Computed values

r²SCAN gives Nb on the Mo site in wulfenite (MoPbO4) (site fraction 1/4) (remark: doubtful: the moment doesn't fit the electron count, so bands are partly filled on this k-mesh) a M_tot per cell of 0.695 Bohr magnetons and a highest spin magnetic moment among all atomic sites of 0.067 Bohr magnetons.
PBE predicts that C on the N site (4-fold site) in AlB2N3 [#44] (site fraction 1/15) has a M_tot per cell of 0.999 Bohr magnetons and a highest spin magnetic moment among all atomic sites of 0.321 Bohr magnetons.
PBE predicts that a neutral interstitial Cu atom in SnSi3O8 [#5] (24-atom supercell) (remark: doubtful) has a M_tot per cell of 0.333 Bohr magnetons and a highest spin magnetic moment among all atomic sites of 0.126 Bohr magnetons.
PBE predicts that Pb substituting for Sc (site 1 of 2) in Y2Sc2AlN5 [Cm] (16.7% Pb) has a M_tot per cell of 1 Bohr magnetons and a highest spin magnetic moment among all atomic sites of 0.187 Bohr magnetons.
revPBE gives a neutral F vacancy defect (6-fold site) in Suzuki phase MgLi6F8 (30-atom supercell) a M_tot per cell of 1 Bohr magnetons and a highest spin magnetic moment among all atomic sites of 0.126 Bohr magnetons.
LDA gives a neutral interstitial F atom in 2H epsilon-GaSe (32-atom supercell) (remark: doubtful) a M_tot per cell of 0.000 Bohr magnetons and a highest spin magnetic moment among all atomic sites of 0.000 Bohr magnetons.
PBEsol gives a neutral Cd vacancy defect in wurtzite CdO [#186] (-1% biaxial strain in the (0001) plane, 36-atom supercell) (remark: doubtful: the moment doesn't fit the electron count, so bands are partly filled on this k-mesh) a M_tot per cell of 1.832 Bohr magnetons and a highest spin magnetic moment among all atomic sites of 0.238 Bohr magnetons.
PBEsol gives a neutral As interstitial in CuPt-ordered In2PAs [R3m] (28-atom cell) (remark: doubtful: the moment doesn't fit the electron count, so bands are partly filled on this k-mesh) a M_tot per cell of 0.750 Bohr magnetons and a highest spin magnetic moment among all atomic sites of 0.144 Bohr magnetons.
PBEsol predicts that Nb on the Hf site (site 1 of 2) in Hf2GeSiO8 [#82] (site fraction 1/4) (remark: doubtful) has a M_tot per cell of 0.999 Bohr magnetons.
PBEsol gives Sn substituting for B in a sheet of BN (under +1.6% of biaxial strain in its plane, 1 in 16) a M_tot per cell of 1 Bohr magnetons and a highest spin magnetic moment among all atomic sites of 0.278 Bohr magnetons.
rev-vdW-DF2 gives a neutral W interstitial in WMoSe2Te2 [P3m1] (under +2.25% of biaxial strain in the (0001) plane, 24-atom cell) (remark: doubtful) a M_tot per cell of 0.263 Bohr magnetons and a highest spin magnetic moment among all atomic sites of 0.168 Bohr magnetons.
PBE+D3(BJ) predicts that Te on the Br site in GaSBr [#59] (site fraction 1/8) has a M_tot per cell of 1 Bohr magnetons and a highest spin magnetic moment among all atomic sites of 0.338 Bohr magnetons.
PBEsol predicts that Li substituting for Zn in ScZnInO4 [R3m] (14.3% Li) (remark: doubtful) has a M_tot per cell of 0.470 Bohr magnetons and a highest spin magnetic moment among all atomic sites of 0.039 Bohr magnetons.
TPSS predicts that F substituting for O in ZnCr2O4 [I41/amd] (1 in 16) (remark: doubtful: the moment doesn't fit the electron count, so bands are partly filled on this k-mesh) has a M_tot per cell of 0.890 Bohr magnetons and a highest spin magnetic moment among all atomic sites of 3.075 Bohr magnetons.
PBEsol predicts that N on the O site (site 2 of 6) in Zn2CdMg3O6 [#156] (4.17% N doping) has a M_tot per cell of 1 Bohr magnetons and a highest spin magnetic moment among all atomic sites of 0.423 Bohr magnetons.
PBE+D3(BJ) predicts that neutral interstitial Ga in Ga3InN4 [#186] (48-atom supercell) has a M_tot per cell of 0.926 Bohr magnetons and a highest spin magnetic moment among all atomic sites of 0.148 Bohr magnetons.
revPBE predicts that a neutral Ge vacancy in GeSiO4 [Cmmm] (24-atom cell) (remark: doubtful: the moment doesn't fit the electron count, so bands are partly filled on this k-mesh) has a M_tot per cell of 3.654 Bohr magnetons and a highest spin magnetic moment among all atomic sites of 0.628 Bohr magnetons.
PBE+D3(BJ) predicts that a neutral Cd vacancy defect in CdS [#119] (-0.5% biaxial strain in the (001) plane, 32-atom supercell) (remark: doubtful: the moment doesn't fit the electron count, so bands are partly filled on this k-mesh) has a M_tot per cell of 0.889 Bohr magnetons and a highest spin magnetic moment among all atomic sites of 0.167 Bohr magnetons.
PBE0 gives a neutral Sb vacancy defect in Al3PAsSb [#156] (24-atom supercell) (remark: doubtful) a M_tot per cell of 0.500 Bohr magnetons and a highest spin magnetic moment among all atomic sites of 0.043 Bohr magnetons.
PBE predicts that a neutral N vacancy defect in wurtzite AlN [#186] (36-atom supercell) has a M_tot per cell of 1 Bohr magnetons and a highest spin magnetic moment among all atomic sites of 0.263 Bohr magnetons.
PBEsol predicts that a neutral interstitial H atom in CaF2 [#139] (+1.5% biaxial strain in the (001) plane, 24-atom supercell) has a M_tot per cell of 1 Bohr magnetons and a highest spin magnetic moment among all atomic sites of 0.354 Bohr magnetons.
LDA gives Hf substituting for Nb (site 1 of 2) in TaNb2BiO10 [Amm2] (1 in 4) a M_tot per cell of 0.999 Bohr magnetons and a highest spin magnetic moment among all atomic sites of 0.196 Bohr magnetons.
LDA gives Al on the Mo site in 2H-MoSe2 [#194] (+3% biaxial strain in the (0001) plane, 1/8 doping) (remark: doubtful) a M_tot per cell of 0.417 Bohr magnetons and a highest spin magnetic moment among all atomic sites of 0.091 Bohr magnetons.
LAK predicts that a neutral Ti vacancy defect (site 1 of 2) in Ti5SiN8 [#82] (28-atom supercell) (remark: doubtful) has a M_tot per cell of 4 Bohr magnetons.